DFT results

compound, case, functional, remark, result
gas-phase ligand-exchange reaction SiBr4 + BH3 → SiHBr3 + BH2Br, -, ωB97X-D3(BJ), -, "Δ‡S at 298 K and 1 bar (singlet PES, referenced to separated reactants) -140.7 J/(mol K); zero-point vibrational energy contribution to the enthalpy of activation from separated reactants along the singlet path 14.1 kJ/mol"
the gas-phase silylation Pt(CH3)3Cp + SiH4 → Pt(SiH3)(CH3)3 + CpH, -, ωB97X-D3(BJ), -, "Δ‡S at 298 K and 1 bar (singlet PES, referenced to separated reactants) -169.6 J/(mol K); zero-point vibrational energy contribution to the enthalpy of activation from separated reactants along the singlet path 2.5 kJ/mol"
vapor-phase oxidative addition (OA) step RhCl(PF3)2 + HCl → RhHCl2(PF3)2, -, ωB97X-D3(BJ), -, "Δ‡S at 298 K and 1 bar (singlet PES, referenced to separated reactants) -143.9 J/(mol K); zero-point vibrational energy contribution to the enthalpy of activation from separated reactants along the singlet path 1.1 kJ/mol"
gas-phase abstraction Ir(acac)(CO)2 + CH3 → Ir(CH3C(O)CHC(CH2)O)(CO)2 + CH4, acac: acetylacetonate, ωB97X-D3(BJ), -, "ΔS‡(298 K, 1 bar) relative to separated reactants on the doublet surface -128.9 J/(mol K); ZPE correction to the doublet barrier height measured from the isolated reactants -2.4 kJ/mol"
gas-phase ligand-exchange reaction Al(CH3)2Cl + Si2H6 → AlH(CH3)2 + SiH3SiH2Cl, -, ωB97X-D3(BJ), -, "Δ‡S at 298 K and 1 bar (singlet PES, referenced to separated reactants) -165.9 J/(mol K); zero-point vibrational energy contribution to the enthalpy of activation from separated reactants along the singlet path 6.0 kJ/mol"
the gas-phase protolysis SiHCl3 + CH3CH(CH3)OH → SiCl3OCH(CH3)2 + H2, -, ωB97X-D3(BJ), -, "Δ‡S at 298 K and 1 bar (singlet PES, referenced to separated reactants) -178.7 J/(mol K); zero-point vibrational energy contribution to the enthalpy of activation from separated reactants along the singlet path -6.4 kJ/mol"
the gas-phase ligand exchange IrCl(CO)3 + Zn(C2H5)2 → Ir(C2H5)(CO)3 + Zn(C2H5)Cl, -, ωB97X-D3(BJ), -, "Δ‡S at 298 K and 1 bar (singlet PES, referenced to separated reactants) -194.1 J/(mol K); zero-point vibrational energy contribution to the enthalpy of activation from separated reactants along the singlet path 2.3 kJ/mol"
gas-phase reaction WF6 + cyclo[OSiH2OSiH2] → W(OSiH2OSiH2F)F5, second reactant: a molecular model of a siloxane ring of two Si; surface modeled: silica, ωB97X-D3(BJ), -, "Δ‡S at 298 K and 1 bar (singlet PES, referenced to separated reactants) -160.5 J/(mol K); zero-point vibrational energy contribution to the enthalpy of activation from separated reactants along the singlet path 6.2 kJ/mol"
gas-phase reaction HfCpCl3 + cyclo[NHSiH2NHSiH2] → Hf(NHSiH2NHSiH2(cyclo[CHCHCHCHCH]))Cl3, second reactant: a molecular model of a silazane ring of two Si; surface modeled: silicon nitride, ωB97X-D3(BJ), "another of the model's groups binds in the highest saddle, which may lie too low; a structure keeps a stray imaginary mode", "Δ‡S at 298 K and 1 bar (singlet PES, referenced to separated reactants) -209.2 J/(mol K); zero-point vibrational energy contribution to the enthalpy of activation from separated reactants along the singlet path 7.3 kJ/mol"
gas-phase oxidative addition Ru(cymene) + H2O → RuH(cymene)(OH), cymene: p-cymene, ωB97X-D3(BJ) (ωB97X-V for some structures), -, "Δ‡S at 298 K and 1 bar (singlet PES, referenced to separated reactants) -163.9 J/(mol K); zero-point vibrational energy contribution to the enthalpy of activation from separated reactants along the singlet path -0.2 kJ/mol"
the gas-phase reaction Mo(CO)5 + Si(OH)2(OSiH3)2 → MoH(OSi(OH)(OSiH3)2)(CO)5, second reactant: a molecular model of a geminal silanol; surface modeled: silica, ωB97X-D3(BJ), -, "Δ‡S at 298 K and 1 bar (singlet PES, referenced to separated reactants) -189.9 J/(mol K); zero-point vibrational energy contribution to the enthalpy of activation from separated reactants along the singlet path -9.6 kJ/mol"
the gas-phase protolysis MoO2Br2 + CH3CH(CH3)OH → MoO2(CH3CH(CH3)O)Br + HBr, -, ωB97X-D3(BJ), -, "Δ‡S at 298 K and 1 bar (singlet PES, referenced to separated reactants) -178.2 J/(mol K); zero-point vibrational energy contribution to the enthalpy of activation from separated reactants along the singlet path -11.7 kJ/mol"
the gas-phase protolysis MoCl5 + (CH3)2NNH2 → Mo(CH3N(CH3)NH)Cl4 + HCl, -, ωB97X-D3(BJ), -, "ΔS‡(298 K, 1 bar) relative to separated reactants on the doublet surface -200.4 J/(mol K); ZPE correction to the doublet barrier height measured from the isolated reactants -6.1 kJ/mol"
gas-phase reaction CoCp(CO) + Si(OH)(OSiH3)3 → CoH(OSi(OSiH3)3)Cp(CO), second reactant: a molecular model of a lone silanol; surface modeled: silica, ωB97X-D3(BJ), -, "Δ‡S at 298 K and 1 bar (singlet PES, referenced to separated reactants) -233.6 J/(mol K); zero-point vibrational energy contribution to the enthalpy of activation from separated reactants along the singlet path -1.3 kJ/mol"
HfCl4 + CH3OH → Hf(CH3O)Cl3 + HCl (gas-phase protonolysis), -, ωB97X-D3(BJ), -, "Δ‡S at 298 K and 1 bar (singlet PES, referenced to separated reactants) -150.2 J/(mol K); zero-point vibrational energy contribution to the enthalpy of activation from separated reactants along the singlet path -8.7 kJ/mol"
gas-phase ligand-exchange reaction SiF4 + Al(C2H5)3 → SiF3CH2CH3 + Al(C2H5)2F, -, ωB97X-D3(BJ), -, "Δ‡S at 298 K and 1 bar (singlet PES, referenced to separated reactants) -189.4 J/(mol K); zero-point vibrational energy contribution to the enthalpy of activation from separated reactants along the singlet path 9.7 kJ/mol"